compound; space group; case; theory; remark; energy relative to the I4/mmm structure [meV/atom]
orthorhombic Ta2O5 (tantalum pentoxide); Cmmm; -; MACE-MPA-0+D3(BJ) (machine-learned potential); -; -172.9
NaAgO; I4/mmm; started as I-4m2; DFT-PBE; -; 0.00
HgBr; Fm-3m; -; rSCAN; doubtful: it includes the strain energy of another functional's geometry; 300.6